At the PBEsol level, manganese substituting for tin in stannite-type SnZnCu<sub>2</sub>S<sub>4</sub> (sublattice concentration 1/4) shows a total spin magnetic moment of the cell of 3 μ_B and a largest local spin magnetic moment μ<sub>spin</sub> of 3.176 μ_B.
At the r²SCAN+rVV10 level, a neutral thallium-on-iodine antisite defect in a sheet of TlAcI (supercell size: 24 atoms) shows a total spin magnetic moment of the cell of 2 μ_B and a largest local spin magnetic moment μ<sub>spin</sub> of 0.669 μ_B.
At the SCAN level, Br substituting for O (4-fold site) in fergusonite YNbO4 (space group C2/c) (1 in 16) shows a total spin magnetic moment of the cell of 1 μ_B and a largest local spin magnetic moment μ<sub>spin</sub> of 0.708 μ_B.
At the TASK level, a neutral missing fluorine atom in BiRbF<sub>6</sub> (space group R-3) (supercell size: 24 atoms) shows a total spin magnetic moment of the cell of 1 μ_B and a largest local spin magnetic moment μ<sub>spin</sub> of 0.237 μ_B.
According to LDA, a neutral fluorine interstitial in clinopyroxene InNaGe<sub>2</sub>O<sub>6</sub> (supercell size: 40 atoms) has a total spin magnetic moment of the cell of 1 μ_B and a largest local spin magnetic moment μ<sub>spin</sub> of 0.763 μ_B.
According to r²SCAN+rVV10, manganese substituting for lithium (site 1 of 3) in TaLi<sub>7</sub>O<sub>6</sub> (space group R3) (sublattice concentration 1/14) has a total spin magnetic moment of the cell of 4 μ_B and a largest local spin magnetic moment μ<sub>spin</sub> of 4.231 μ_B.
At the r²SCAN+D3(BJ)-ATM level, As substituting for S (site 4 of 4) in W3MoS4Se2Te2 (space group P3m1) (1 in 16) (remark: doubtful) shows a total spin magnetic moment of the cell of 0.240 μ_B and a largest local spin magnetic moment μ<sub>spin</sub> of 0.026 μ_B.
According to PBEsol, Sn substituting for Sb in RbLi2SbBr6 (space group R-3) (1 in 4) has a total spin magnetic moment of the cell of 1 μ_B and a largest local spin magnetic moment μ<sub>spin</sub> of 0.254 μ_B.
According to r²SCAN+rVV10, phosphorus substituting for germanium in half-Heusler CoVGe (sublattice concentration 1/8) has a total spin magnetic moment of the cell of 0.969 μ_B and a largest local spin magnetic moment μ<sub>spin</sub> of 0.956 μ_B.
According to r²SCAN, Bi substituting for Sn in SnTiO3 (space group Pm) (1 in 6) has a total spin magnetic moment of the cell of 1 μ_B and a largest local spin magnetic moment μ<sub>spin</sub> of 0.219 μ_B.
According to r²SCAN, a neutral missing aluminum atom in Al<sub>2</sub>NaKSi<sub>2</sub> (space group P4mm) (supercell size: 48 atoms) (remark: doubtful: the moment doesn't fit the electron count, so bands are partly filled on this k-mesh) has a total spin magnetic moment of the cell of 0.505 μ_B and a largest local spin magnetic moment μ<sub>spin</sub> of 0.052 μ_B.
According to r²SCAN+rVV10, molybdenum substituting for chromium in Pt<sub>9</sub>CrTi<sub>2</sub> (space group P4/mmm) (sublattice concentration 1/4) (remark: doubtful) has a total spin magnetic moment of the cell of 11.76 μ_B.
At the r²SCAN level, a neutral missing rhodium atom (14-fold site) in Ga<sub>4</sub>CoRh<sub>3</sub> (space group P4/mmm) (supercell size: 32 atoms) (remark: doubtful) shows a total spin magnetic moment of the cell of 3.71 μ_B.
At the r²SCAN+D3(BJ)-ATM level, iridium substituting for zinc (site 2 of 2) in α-V<sub>2</sub>Zn<sub>3</sub>O<sub>8</sub> (sublattice concentration 1/6) shows a total spin magnetic moment of the cell of 1 μ_B and a largest local spin magnetic moment μ<sub>spin</sub> of 0.342 μ_B.
At the WC level, Sb substituting for Pb (site 7 of 9) in Pb5Ge3O11 (space group P3) (1 in 15) shows a total spin magnetic moment of the cell of 0.997 μ_B and a largest local spin magnetic moment μ<sub>spin</sub> of 0.037 μ_B.
At the WC level, a neutral fluorine interstitial in Si<sub>7</sub>CGe<sub>6</sub> (space group R3) (supercell size: 28 atoms) (remark: doubtful) shows a total spin magnetic moment of the cell of 0.001 μ_B and a largest local spin magnetic moment μ<sub>spin</sub> of 0.000 μ_B.
According to PBEsol, Zn substituting for Al (site 2 of 3) in ScGa3Al3N7 (space group Cm) (1 in 9) has a total spin magnetic moment of the cell of 0.935 μ_B and a largest local spin magnetic moment μ<sub>spin</sub> of 0.151 μ_B.
At the PBEsol level, Cl substituting for Se in stannite Cu2HgSnSe4 (space group I-42m) (1 in 16) (remark: doubtful: the moment doesn't fit the electron count, so bands are partly filled on this k-mesh) shows a total spin magnetic moment of the cell of 0.654 μ_B and a largest local spin magnetic moment μ<sub>spin</sub> of 0.089 μ_B.
According to LDA, neutral interstitial sodium in AgNaCl<sub>6</sub> (space group P-1) (supercell size: 32 atoms) (remark: doubtful) has a total spin magnetic moment of the cell of 0.069 μ_B and a largest local spin magnetic moment μ<sub>spin</sub> of 0.019 μ_B.
At the optB88-vdW level, cobalt substituting for boron in CuBC<sub>4</sub>N<sub>4</sub> (space group P-43m) (sublattice concentration 1/4) shows a total spin magnetic moment of the cell of 2 μ_B and a largest local spin magnetic moment μ<sub>spin</sub> of 1.038 μ_B.
According to r²SCAN, P on the Se site (P_{Se}) (site 3 of 4) in a sheet of Pt1 Se4 V1 (x_P = 12.5%) has a total spin magnetic moment of the cell of 1 μ_B and a largest local spin magnetic moment μ<sub>spin</sub> of 0.766 μ_B.
According to r²SCAN, neutral interstitial sodium in glaserite-type Ru<sub>2</sub>NaRb<sub>3</sub>O<sub>8</sub> (supercell size: 28 atoms) has a total spin magnetic moment of the cell of 7 μ_B and a largest local spin magnetic moment μ<sub>spin</sub> of 0.905 μ_B.
At the r²SCAN level, selenium substituting for chlorine (site 1 of 2) in Li<sub>6</sub>NCl<sub>3</sub> (space group P-3m1) (sublattice concentration 1/12) (remark: doubtful: the moment doesn't fit the electron count, so bands are partly filled on this k-mesh) shows a total spin magnetic moment of the cell of 0.778 μ_B and a largest local spin magnetic moment μ<sub>spin</sub> of 0.145 μ_B.
At the HSE06 level, germanium substituting for aluminum (next to 4 P) in Al<sub>6</sub>P<sub>5</sub>As (space group C222) (with 4.17% germanium) (remark: doubtful) shows a total spin magnetic moment of the cell of 0.250 μ_B and a largest local spin magnetic moment μ<sub>spin</sub> of 0.033 μ_B.
According to r²SCAN+rVV10, zinc substituting for niobium in NbLaBa<sub>2</sub>O<sub>6</sub> (space group C2/m) (sublattice concentration 1/4) (remark: doubtful) has a total spin magnetic moment of the cell of 0.331 μ_B and a largest local spin magnetic moment μ<sub>spin</sub> of 0.052 μ_B.
According to r²SCAN, iodine substituting for polonium in TaK<sub>3</sub>Se<sub>2</sub>Po<sub>2</sub> (space group Fmm2) (sublattice concentration 1/8) has a total spin magnetic moment of the cell of 1 μ_B and a largest local spin magnetic moment μ<sub>spin</sub> of 0.547 μ_B.
According to vdW-DF-C09, a neutral Cl vacancy in SbTeCl (space group P3m1) (27-atom cell) (remark: doubtful) has a total spin magnetic moment of the cell of 0.237 μ_B and a largest local spin magnetic moment μ<sub>spin</sub> of 0.039 μ_B.
At the Hartree-Fock level, Sn substituting for As (site 2 of 2) in Al2PAs (space group C222) (1 in 18) (remark: doubtful) shows a total spin magnetic moment of the cell of 1 μ_B and a largest local spin magnetic moment μ<sub>spin</sub> of 0.208 μ_B.
According to r²SCAN, lithium substituting for niobium (3-fold site) in hexagonal perovskite Nb<sub>4</sub>Ba<sub>5</sub>O<sub>15</sub> (sublattice concentration 1/4) has a total spin magnetic moment of the cell of 2 μ_B and a largest local spin magnetic moment μ<sub>spin</sub> of 0.606 μ_B.
At the r²SCAN level, a neutral missing cadmium atom (site 1 of 2) in Zn<sub>2</sub>Cd<sub>3</sub>Mg<sub>3</sub>O<sub>8</sub> (space group Amm2) (supercell size: 32 atoms) (remark: doubtful: the moment doesn't fit the electron count, so bands are partly filled on this k-mesh) shows a total spin magnetic moment of the cell of 1.658 μ_B and a largest local spin magnetic moment μ<sub>spin</sub> of 0.221 μ_B.
According to r²SCAN-L, a neutral H interstitial in RaB2PbO6 (space group R-3) (40-atom cell) has a total spin magnetic moment of the cell of 1 μ_B and a largest local spin magnetic moment μ<sub>spin</sub> of 0.351 μ_B.
According to HSE06, Mn substituting for Cr in CrAl (space group Fd-3m) (1 in 16) (remark: doubtful) has a total spin magnetic moment of the cell of 0.250 μ_B and a largest local spin magnetic moment μ<sub>spin</sub> of 3.804 μ_B.